Relaxed structures from a DFT study of V on Al's site at the threading edge (a-type) dislocation in AlN (P63mc)

They can include metastable forms and reference structures, such as a clean host or a free molecule. Learned potentials proposed many of the starting structures, and made any amorphous part.

The defect in the dipole's cell (Al339N340V, charge +2), relaxed in r2SCAN:
680
Lattice="26.4386 0 -0.0002 1.6211 26.9622 -0.0001 0 0 9.9566" pbc="T T T"
Al 20.72 13.585 0
Al 22.221 16.162 0.01
Al 19.359 16.487 0.007
Al 21.028 19.083 0.032
Al 18.079 19.379 0.021
Al 16.874 22.159 0.003
Al 19.927 22.088 0.099
N 8.99 9.065 1.814
N 22.164 0.148 1.897
N 18.895 0.2 1.899
N 25.463 0.242 1.893
N 2.354 0.418 1.892
N 15.573 0.383 1.897
N 5.677 0.594 1.894
N 12.257 0.577 1.897
N 8.968 0.67 1.897
N 20.553 2.823 1.892
N 23.787 2.825 1.891
N 0.619 2.925 1.891
N 17.306 2.911 1.894
N 3.937 3.096 1.893
N 14.002 3.091 1.895
N 7.299 3.306 1.896
N 10.649 3.307 1.897
N 18.998 5.524 1.89
N 22.177 5.478 1.888
N 25.363 5.514 1.888
N 2.15 5.637 1.892
N 15.791 5.65 1.895
N 5.445 5.855 1.899
N 12.506 5.872 1.901
N 8.984 6.251 1.927
N 20.658 8.191 1.882
N 23.722 8.178 1.881
N 17.618 8.298 1.882
N 26.776 8.265 1.879
N 3.339 8.453 1.875
N 14.634 8.487 1.877
N 6.218 8.742 1.85
N 11.765 8.767 1.851
N 22.199 10.879 1.878
N 25.185 10.926 1.875
N 19.221 10.968 1.879
N 1.692 11.111 1.874
N 16.288 11.167 1.879
N 4.596 11.364 1.866
N 13.384 11.397 1.869
N 7.491 11.62 1.851
N 10.487 11.63 1.851
N 20.735 13.618 1.878
N 23.685 13.576 1.873
N 26.599 13.767 1.874
N 17.834 13.854 1.883
N 3.066 14.018 1.873
N 14.917 14.065 1.878
N 5.993 14.234 1.865
N 8.989 14.314 1.863
N 11.986 14.254 1.867
N 22.23 16.211 1.87
N 25.086 16.402 1.871
N 19.378 16.533 1.895
N 1.534 16.676 1.878
N 16.451 16.742 1.887
N 4.478 16.877 1.873
N 13.5 16.908 1.878
N 7.477 16.984 1.871
N 10.498 16.993 1.872
N 23.577 19.048 1.892
N 21.023 19.177 1.891
N 26.344 19.315 1.872
N 18.08 19.4 1.898
N 2.873 19.511 1.876
N 5.909 19.631 1.877
N 15.092 19.556 1.887
N 8.979 19.681 1.878
N 12.05 19.655 1.881
N 24.025 21.773 1.867
N 20.121 21.937 1.899
N 27.395 22.045 1.885
N 16.908 22.134 1.901
N 4.182 22.213 1.886
N 7.375 22.312 1.886
N 10.549 22.335 1.887
N 13.72 22.274 1.892
N 22.137 24.42 1.912
N 25.488 24.504 1.897
N 18.759 24.644 1.903
N 2.403 24.714 1.892
N 15.45 24.835 1.899
N 5.7 24.88 1.891
N 8.956 24.971 1.892
N 12.193 24.957 1.894
V 22.686 20.55 2.414
Al 18.914 2.021 2.472
Al 22.168 1.971 2.471
Al 25.442 2.052 2.47
Al 2.314 2.214 2.471
Al 15.616 2.189 2.473
Al 5.649 2.398 2.472
Al 12.29 2.387 2.473
Al 8.973 2.486 2.472
Al 20.577 4.627 2.474
Al 23.777 4.628 2.473
Al 0.564 4.721 2.473
Al 17.367 4.715 2.474
Al 3.838 4.885 2.475
Al 14.105 4.887 2.476
Al 7.195 5.096 2.496
Al 10.75 5.104 2.494
Al 19.102 7.322 2.479
Al 22.186 7.274 2.477
Al 25.279 7.309 2.477
Al 1.91 7.427 2.478
Al 16.05 7.446 2.48
Al 4.911 7.62 2.479
Al 13.066 7.639 2.48
Al 7.74 7.928 2.484
Al 10.251 7.943 2.487
Al 20.684 9.976 2.481
Al 23.707 9.962 2.479
Al 17.691 10.091 2.48
Al 26.715 10.053 2.477
Al 3.232 10.247 2.473
Al 14.752 10.286 2.475
Al 6.131 10.517 2.468
Al 11.855 10.54 2.469
Al 8.992 10.762 2.466
Al 22.2 12.645 2.484
Al 19.218 12.745 2.483
Al 25.195 12.695 2.48
Al 1.692 12.898 2.474
Al 16.302 12.963 2.478
Al 4.599 13.148 2.47
Al 13.39 13.182 2.473
Al 7.511 13.368 2.471
Al 10.473 13.378 2.472
Al 23.709 15.316 2.49
Al 20.712 15.367 2.491
Al 26.622 15.538 2.478
Al 17.832 15.645 2.482
Al 3.077 15.804 2.474
Al 14.917 15.854 2.479
Al 6.009 16.005 2.473
Al 11.974 16.025 2.475
Al 8.99 16.081 2.473
Al 22.19 17.9 2.502
Al 25.094 18.133 2.502
Al 19.453 18.333 2.48
Al 1.479 18.46 2.476
Al 16.522 18.531 2.488
Al 4.435 18.658 2.473
Al 13.536 18.69 2.477
Al 7.46 18.762 2.472
Al 10.506 18.772 2.473
Al 25.92 21.048 2.474
Al 18.455 21.163 2.47
Al 2.645 21.283 2.467
Al 15.258 21.338 2.474
Al 5.814 21.412 2.469
Al 12.111 21.44 2.473
Al 8.967 21.465 2.47
Al 20.385 23.697 2.473
Al 23.844 23.653 2.468
Al 27.239 23.833 2.468
Al 17.043 23.929 2.473
Al 4.1 24 2.469
Al 7.35 24.103 2.47
Al 10.567 24.127 2.472
Al 13.785 24.067 2.474
Al 22.14 26.279 2.471
Al 25.457 26.338 2.466
Al 2.354 26.511 2.469
Al 18.812 26.454 2.469
Al 15.492 26.64 2.472
Al 5.673 26.676 2.469
Al 8.956 26.773 2.47
Al 12.212 26.761 2.471
N 22.882 20.587 4.152
N 7.708 7.84 4.337
N 10.282 7.848 4.338
N 6.136 10.49 4.348
N 11.853 10.511 4.349
N 8.993 10.732 4.323
N 7.52 13.349 4.346
N 10.466 13.359 4.347
N 18.915 2.034 4.384
N 22.168 1.982 4.382
N 25.442 2.074 4.38
N 2.313 2.241 4.381
N 15.616 2.213 4.383
N 5.652 2.424 4.386
N 12.289 2.409 4.388
N 8.973 2.507 4.387
N 20.579 4.637 4.377
N 23.775 4.64 4.377
N 0.559 4.739 4.377
N 17.372 4.727 4.379
N 3.832 4.907 4.381
N 14.112 4.904 4.383
N 7.212 5.13 4.389
N 10.739 5.132 4.39
N 19.108 7.319 4.37
N 22.187 7.276 4.37
N 25.273 7.311 4.369
N 1.896 7.422 4.365
N 16.067 7.434 4.368
N 4.879 7.597 4.358
N 13.1 7.611 4.359
N 20.682 9.971 4.368
N 23.707 9.96 4.367
N 26.719 10.045 4.364
N 17.687 10.076 4.368
N 3.236 10.23 4.361
N 14.748 10.264 4.364
N 22.197 12.643 4.368
N 19.205 12.729 4.369
N 25.204 12.689 4.363
N 1.705 12.883 4.362
N 16.286 12.939 4.368
N 4.612 13.129 4.358
N 13.378 13.162 4.361
N 23.711 15.312 4.362
N 20.699 15.352 4.369
N 26.627 15.528 4.362
N 17.808 15.609 4.372
N 3.083 15.789 4.363
N 14.906 15.836 4.37
N 6.015 15.992 4.358
N 11.967 16.012 4.361
N 8.99 16.071 4.356
N 22.206 17.884 4.356
N 25.053 18.134 4.353
N 19.393 18.255 4.369
N 1.455 18.451 4.364
N 16.52 18.517 4.382
N 4.426 18.651 4.366
N 13.536 18.682 4.372
N 7.456 18.759 4.365
N 10.505 18.769 4.367
N 25.865 21.07 4.388
N 18.421 21.154 4.389
N 2.619 21.288 4.381
N 15.261 21.339 4.385
N 5.802 21.42 4.376
N 12.115 21.445 4.378
N 8.965 21.472 4.375
N 23.861 23.62 4.384
N 20.375 23.736 4.391
N 27.227 23.849 4.384
N 17.052 23.942 4.394
N 4.092 24.018 4.381
N 7.348 24.119 4.38
N 10.57 24.141 4.381
N 13.791 24.081 4.385
N 22.141 26.275 4.392
N 25.457 26.357 4.382
N 2.351 26.538 4.381
N 18.811 26.486 4.383
N 5.673 26.701 4.382
N 15.494 26.661 4.387
N 8.958 26.793 4.383
N 12.213 26.78 4.385
Al 7.3 3.336 4.95
Al 5.435 5.865 4.935
Al 12.517 5.881 4.935
Al 8.985 6.309 4.856
Al 8.992 9.004 4.936
Al 18.89 0.24 4.962
Al 22.168 0.186 4.96
Al 25.477 0.288 4.959
Al 15.558 0.428 4.963
Al 2.363 0.456 4.96
Al 5.681 0.623 4.958
Al 12.248 0.606 4.96
Al 8.966 0.694 4.958
Al 20.554 2.849 4.96
Al 17.302 2.94 4.959
Al 23.791 2.853 4.958
Al 0.625 2.957 4.957
Al 3.94 3.127 4.955
Al 13.997 3.122 4.957
Al 10.646 3.335 4.95
Al 19.001 5.536 4.959
Al 22.178 5.491 4.959
Al 25.363 5.528 4.957
Al 2.144 5.651 4.952
Al 15.798 5.661 4.953
Al 20.658 8.185 4.965
Al 23.723 8.174 4.964
Al 17.618 8.286 4.964
Al 26.777 8.258 4.962
Al 3.336 8.437 4.96
Al 14.637 8.467 4.962
Al 6.223 8.707 4.95
Al 11.759 8.728 4.951
Al 19.209 10.944 4.97
Al 22.198 10.861 4.971
Al 25.195 10.907 4.968
Al 1.708 11.087 4.963
Al 16.271 11.137 4.966
Al 4.614 11.337 4.958
Al 13.369 11.369 4.96
Al 7.506 11.588 4.955
Al 10.475 11.598 4.956
Al 23.694 13.546 4.977
Al 20.718 13.579 4.98
Al 26.624 13.735 4.968
Al 17.802 13.807 4.973
Al 3.091 13.988 4.962
Al 14.893 14.035 4.966
Al 6.013 14.21 4.96
Al 11.969 14.23 4.962
Al 8.99 14.295 4.958
Al 22.218 16.15 4.993
Al 19.321 16.438 4.986
Al 25.111 16.352 4.983
Al 1.559 16.645 4.968
Al 16.422 16.71 4.976
Al 4.495 16.856 4.964
Al 13.481 16.887 4.969
Al 7.483 16.971 4.962
Al 10.492 16.98 4.963
Al 23.556 18.925 4.983
Al 26.357 19.29 4.982
Al 18.05 19.371 4.998
Al 2.877 19.496 4.97
Al 15.075 19.543 4.978
Al 5.911 19.626 4.965
Al 12.042 19.65 4.968
Al 8.978 19.679 4.964
Al 24.183 21.852 4.961
Al 27.418 22.072 4.973
Al 4.189 22.229 4.966
Al 16.856 22.157 4.982
Al 7.376 22.325 4.964
Al 10.546 22.345 4.965
Al 13.706 22.286 4.97
Al 22.129 24.463 4.973
Al 25.522 24.571 4.963
Al 18.718 24.723 4.977
Al 2.418 24.754 4.963
Al 5.707 24.908 4.962
Al 15.434 24.868 4.969
Al 8.957 24.992 4.962
Al 12.187 24.979 4.964
Al 20.897 18.848 5.121
Al 19.843 22.118 5.097
N 6.218 8.742 6.829
N 11.765 8.767 6.829
N 8.99 9.064 6.792
N 4.597 11.364 6.845
N 13.384 11.397 6.847
N 7.491 11.62 6.829
N 10.487 11.63 6.83
N 5.994 14.234 6.844
N 8.989 14.314 6.841
N 11.986 14.254 6.846
N 22.221 16.201 6.844
N 7.477 16.984 6.849
N 23.575 18.991 6.828
N 22.163 0.15 6.875
N 18.894 0.201 6.878
N 25.462 0.244 6.873
N 2.353 0.418 6.871
N 15.571 0.387 6.875
N 5.676 0.593 6.872
N 12.256 0.577 6.875
N 8.968 0.67 6.875
N 20.553 2.824 6.87
N 23.786 2.826 6.869
N 0.619 2.925 6.87
N 17.306 2.912 6.873
N 3.937 3.096 6.871
N 14.002 3.092 6.873
N 7.299 3.306 6.875
N 10.649 3.307 6.876
N 18.998 5.525 6.868
N 22.177 5.479 6.866
N 25.363 5.514 6.867
N 2.15 5.637 6.87
N 15.791 5.651 6.873
N 5.445 5.855 6.878
N 12.506 5.873 6.88
N 8.984 6.251 6.905
N 20.658 8.191 6.861
N 23.722 8.178 6.859
N 17.617 8.298 6.861
N 26.777 8.265 6.858
N 3.339 8.453 6.853
N 14.634 8.487 6.856
N 22.199 10.879 6.856
N 25.186 10.925 6.853
N 19.22 10.967 6.858
N 1.693 11.11 6.853
N 16.287 11.168 6.858
N 20.732 13.616 6.856
N 23.685 13.575 6.851
N 26.602 13.766 6.854
N 17.832 13.855 6.864
N 3.067 14.017 6.851
N 14.916 14.065 6.856
N 25.094 16.393 6.856
N 19.373 16.536 6.875
N 1.538 16.675 6.856
N 16.45 16.741 6.865
N 4.48 16.876 6.851
N 13.499 16.908 6.856
N 10.498 16.993 6.851
N 21.01 19.178 6.9
N 26.362 19.315 6.858
N 18.078 19.396 6.876
N 2.877 19.509 6.855
N 5.91 19.631 6.855
N 15.089 19.556 6.866
N 8.979 19.681 6.856
N 12.049 19.655 6.86
N 24.025 21.777 6.862
N 20.07 21.957 6.869
N 27.381 22.041 6.875
N 16.896 22.134 6.88
N 4.178 22.211 6.867
N 7.373 22.312 6.864
N 10.548 22.335 6.866
N 13.716 22.275 6.871
N 22.13 24.42 6.888
N 25.489 24.51 6.877
N 2.401 24.713 6.871
N 18.75 24.657 6.882
N 15.448 24.837 6.877
N 5.699 24.879 6.869
N 8.955 24.971 6.87
N 12.192 24.957 6.873
Al 22.168 1.971 7.449
Al 25.442 2.052 7.449
Al 2.313 2.214 7.45
Al 6.132 10.516 7.446
Al 11.855 10.54 7.447
Al 8.992 10.762 7.444
Al 4.6 13.148 7.449
Al 7.512 13.368 7.449
Al 22.617 20.511 7.438
Al 25.856 21.051 7.438
Al 2.633 21.28 7.447
Al 5.811 21.412 7.447
Al 8.966 21.465 7.449
Al 23.84 23.615 7.433
Al 20.375 23.698 7.448
Al 27.232 23.831 7.447
Al 4.098 23.999 7.448
Al 7.349 24.102 7.448
Al 22.14 26.275 7.448
Al 25.455 26.336 7.448
Al 2.353 26.51 7.448
Al 5.672 26.676 7.448
Al 8.956 26.773 7.449
Al 12.211 26.761 7.45
Al 18.914 2.022 7.45
Al 15.616 2.191 7.451
Al 5.649 2.398 7.45
Al 12.29 2.388 7.451
Al 8.972 2.486 7.451
Al 20.577 4.628 7.452
Al 23.777 4.628 7.451
Al 0.564 4.721 7.452
Al 17.367 4.716 7.453
Al 3.838 4.885 7.454
Al 14.105 4.888 7.455
Al 7.195 5.096 7.474
Al 10.749 5.104 7.472
Al 19.102 7.322 7.457
Al 22.186 7.274 7.456
Al 25.279 7.309 7.455
Al 1.91 7.427 7.457
Al 16.05 7.446 7.458
Al 4.911 7.62 7.458
Al 13.066 7.639 7.458
Al 7.74 7.928 7.462
Al 10.251 7.944 7.465
Al 20.684 9.976 7.459
Al 23.707 9.962 7.458
Al 17.691 10.091 7.459
Al 26.715 10.053 7.456
Al 3.232 10.247 7.452
Al 14.752 10.286 7.454
Al 22.199 12.646 7.462
Al 19.217 12.744 7.463
Al 25.195 12.695 7.459
Al 1.693 12.897 7.453
Al 16.301 12.964 7.458
Al 13.39 13.182 7.452
Al 10.473 13.378 7.45
Al 23.709 15.316 7.469
Al 20.712 15.367 7.475
Al 26.624 15.539 7.459
Al 17.832 15.647 7.468
Al 3.078 15.804 7.452
Al 14.917 15.853 7.458
Al 6.01 16.004 7.451
Al 11.974 16.025 7.454
Al 8.991 16.081 7.451
Al 22.239 17.899 7.478
Al 25.068 18.153 7.455
Al 19.445 18.334 7.502
Al 1.477 18.462 7.456
Al 16.521 18.531 7.466
Al 4.436 18.658 7.451
Al 13.535 18.69 7.457
Al 7.46 18.762 7.45
Al 10.505 18.772 7.452
Al 18.445 21.168 7.453
Al 15.254 21.339 7.456
Al 12.109 21.44 7.452
Al 17.041 23.931 7.451
Al 10.567 24.127 7.45
Al 13.784 24.068 7.452
Al 18.81 26.459 7.451
Al 15.491 26.641 7.451
N 19.108 7.32 9.349
N 22.187 7.276 9.349
N 25.273 7.311 9.347
N 1.896 7.422 9.343
N 16.067 7.435 9.346
N 4.879 7.597 9.336
N 13.101 7.612 9.338
N 7.708 7.84 9.315
N 10.282 7.848 9.316
N 20.682 9.972 9.347
N 23.707 9.96 9.345
N 26.719 10.045 9.342
N 17.688 10.078 9.346
N 3.236 10.23 9.339
N 14.75 10.267 9.343
N 6.136 10.49 9.327
N 11.854 10.511 9.328
N 8.994 10.733 9.301
N 22.198 12.642 9.346
N 19.207 12.732 9.348
N 25.204 12.688 9.342
N 1.705 12.883 9.341
N 16.294 12.947 9.348
N 4.612 13.13 9.336
N 13.381 13.163 9.339
N 7.52 13.349 9.325
N 10.468 13.36 9.326
N 23.712 15.308 9.342
N 26.626 15.53 9.344
N 3.082 15.79 9.342
N 14.916 15.839 9.349
N 6.015 15.993 9.336
N 11.971 16.013 9.339
N 8.991 16.071 9.335
N 22.227 17.87 9.336
N 25.049 18.142 9.337
N 1.455 18.451 9.347
N 4.425 18.652 9.345
N 7.457 18.76 9.344
N 10.508 18.769 9.346
N 18.914 2.034 9.362
N 22.168 1.982 9.361
N 25.441 2.072 9.359
N 2.312 2.24 9.359
N 15.617 2.212 9.362
N 5.652 2.424 9.364
N 12.289 2.409 9.366
N 8.973 2.507 9.366
N 20.578 4.637 9.356
N 23.776 4.64 9.355
N 0.559 4.738 9.355
N 17.372 4.727 9.358
N 3.832 4.907 9.359
N 14.113 4.904 9.361
N 7.212 5.13 9.367
N 10.739 5.132 9.368
N 20.704 15.355 9.351
N 17.834 15.634 9.357
N 19.468 18.316 9.377
N 16.542 18.522 9.361
N 13.544 18.683 9.351
N 22.615 20.571 9.374
N 25.804 21.062 9.371
N 18.448 21.166 9.377
N 2.605 21.287 9.361
N 15.272 21.341 9.367
N 5.799 21.42 9.355
N 12.118 21.445 9.357
N 8.966 21.472 9.354
N 23.84 23.617 9.366
N 20.382 23.738 9.371
N 27.218 23.847 9.363
N 17.053 23.944 9.371
N 4.089 24.017 9.36
N 7.347 24.119 9.358
N 10.57 24.14 9.359
N 13.792 24.081 9.364
N 22.14 26.279 9.37
N 25.453 26.35 9.364
N 2.349 26.535 9.36
N 18.812 26.482 9.366
N 5.672 26.7 9.361
N 15.494 26.66 9.366
N 8.958 26.793 9.361
N 12.213 26.779 9.363
Al 8.985 6.309 9.834
Al 18.889 0.239 9.939
Al 22.168 0.185 9.937
Al 25.474 0.283 9.936
Al 15.56 0.425 9.941
Al 2.362 0.454 9.937
Al 5.681 0.622 9.936
Al 12.249 0.606 9.938
Al 8.966 0.693 9.936
Al 20.553 2.849 9.938
Al 17.302 2.94 9.937
Al 23.791 2.853 9.937
Al 0.624 2.956 9.935
Al 3.94 3.127 9.934
Al 13.998 3.121 9.935
Al 7.3 3.335 9.928
Al 10.646 3.335 9.928
Al 19.001 5.536 9.937
Al 22.178 5.491 9.938
Al 25.363 5.528 9.935
Al 2.143 5.651 9.931
Al 15.798 5.662 9.932
Al 5.435 5.865 9.914
Al 12.517 5.881 9.913
Al 20.658 8.185 9.943
Al 23.723 8.174 9.942
Al 17.618 8.287 9.942
Al 26.777 8.258 9.94
Al 3.336 8.437 9.939
Al 14.638 8.468 9.94
Al 6.223 8.707 9.928
Al 11.76 8.728 9.929
Al 8.992 9.005 9.914
Al 19.21 10.946 9.949
Al 22.198 10.862 9.949
Al 25.195 10.907 9.946
Al 1.708 11.088 9.941
Al 16.274 11.142 9.944
Al 4.614 11.337 9.936
Al 13.37 11.37 9.939
Al 7.506 11.588 9.933
Al 10.476 11.598 9.934
Al 26.622 13.737 9.945
Al 17.812 13.822 9.949
Al 3.091 13.989 9.94
Al 14.896 14.037 9.945
Al 6.013 14.21 9.938
Al 11.97 14.23 9.94
Al 8.991 14.295 9.936
Al 25.105 16.361 9.948
Al 1.558 16.646 9.944
Al 4.495 16.856 9.942
Al 13.486 16.888 9.947
Al 7.483 16.971 9.94
Al 10.494 16.98 9.942
Al 23.547 18.976 9.893
Al 26.349 19.294 9.942
Al 2.875 19.497 9.946
Al 5.911 19.626 9.943
Al 12.047 19.649 9.946
Al 8.979 19.678 9.943
Al 24.044 21.809 9.87
Al 27.388 22.066 9.935
Al 4.182 22.228 9.941
Al 7.375 22.325 9.941
Al 10.547 22.345 9.943
Al 13.711 22.286 9.948
Al 22.131 24.466 9.942
Al 25.506 24.554 9.933
Al 2.412 24.75 9.94
Al 5.706 24.906 9.94
Al 15.436 24.867 9.946
Al 8.957 24.992 9.94
Al 12.188 24.978 9.942
Al 23.695 13.546 9.955
Al 16.434 16.715 9.955
Al 15.088 19.543 9.955
Al 18.725 24.71 9.951
